Simulation summary

1. cubic RbAu (rubidium auride) (space group Fm-3m): DFT-HSE06 calculated E_gap 2.77 eV
2. GaAlBSbP2 (space group C2): evGW@r2SCAN calculated E_gap 1.01 eV
3. orthorhombic ordered Cd0.5Mg0.5Se (space group Pmc2_1): DFT-HSE06 calculated E_gap 2.52 eV
4. MgLa2ZrO6 (space group R-3), on the lattice of MgLa2TiO6: B3LYP calculated E_gap 6.52 eV
5. monoclinic ordered Mg0.25Zn0.75S0.5Te0.5 (space group C2), under uniaxial strain of -1.6% in the [100] direction: GW (G₀W₀@r2SCAN) calculated E_gap 2.95 eV
6. Cd6S3Se2Te (space group P-4m2): B1WC calculated E_gap 1.29 eV
7. trigonal Ta2WSiC4 (space group P3m1): DFT-PBEsol calculated E_gap 0.00 eV
8. hexagonal Ti6Al2P (space group P-62m): HISS calculated E_gap 0.00 eV
9. hexagonal ordered Ba0.5Sr0.5As (space group P-6m2): DFT-r2SCAN calculated E_gap 0.36 eV
10. rhombohedral ZnPb3S3Se (space group R3m): DFT-HSE06 calculated E_gap 0.61 eV
11. Ba5SeS3Te (space group Cm): rev-vdW-DF2 calculated E_gap 1.79 eV
12. orthorhombic Tb2MnCo3Si4 (space group C222): PBEsol+DMFT (remark: 4f levels left out) calculated E_gap 0.00 eV
13. 2H-tin disulfide: DD-RSH-CAM calculated E_gap 2.53 eV; vs experimental value: band gap = 2.2 eV (2H, indirect)
14. tetragonal ordered CsO4I0.5Br0.5 (space group I-4m2): DFT-HSE06 (remark: doubtful: two programs disagree under PBEsol) calculated E_gap 4.82 eV
15. orthorhombic Li2AgF3 (space group Immm): DFT-HSE06 calculated E_gap 3.54 eV
16. AgCuSc2Se4 (space group I-42m): DFT-HSE06 calculated E_gap 2.34 eV